formula, case, functional, remark, result
"free-standing ZrO2 slab (parent phase: polar orthorhombic Pca21, orientation: (001), cation layers: 12)", "polar axis along c, clean surfaces, labeled by the as-cut polarization", r2SCAN+rVV10, "not checked against measurements; the film left that phase as it relaxed, and what it became depends on the search", average bond length of 2-fold coordinated O at the negative polar surface 1.98 angstrom; average Bader charge of 2-fold cation-coordinated oxygen at the negatively polarized surface -1.22 e; average bond length of 4-fold coordinated O at the negative polar surface 2.23 angstrom; average Bader charge of 4-fold cation-coordinated oxygen at the negatively polarized surface -1.39 e
"free-standing Hf0.5Zr0.5O2 slab (parent phase: polar orthorhombic Pca21, orientation: (101), cation layers: 8)", "polar axis along c, alternating Hf and Zr planes, 2 H2O adsorbed on each surface and 1 H⁺ transferred from the positive to the negative surface per 37 Å² cell", r2SCAN+rVV10, not checked against measurements, "average metal–oxygen bond distance for O bonded to 2 cations at the positively poled surface 1.98 angstrom; avg. Bader charge of O (CN = 2, +P surface) -1.26 e; average metal–oxygen bond distance for O bonded to 3 cations at the positively poled surface 2.11 angstrom; avg. Bader charge of O (CN = 3, +P surface) -1.32 e; mean M–(μ_1-OH) distance on the P+ side 1.98 angstrom; ⟨q_Bader⟩ for OH coordinated by 1 cation on the positive polar face -0.66 e"
M-phase (P21/c) HfO2 (001) film with 6 layers of metal ions and vacuum on both sides, with 4 adsorbed H2O per face in a 26 Å² surface unit cell, r2SCAN+rVV10, not checked against measurements, ⟨M–O⟩ bond length of 2-coordinated surface O atoms 2.03 angstrom; mean net Bader charge of surface O coordinated to 2 metal atoms -1.28 e; ⟨M–O⟩ bond length of 3-coordinated surface O atoms 2.09 angstrom; mean net Bader charge of surface O coordinated to 3 metal atoms -1.31 e; average M–OH bond length for surface OH coordinated to 2 cations 2.17 angstrom; mean Bader charge of surface μ_2-OH -0.69 e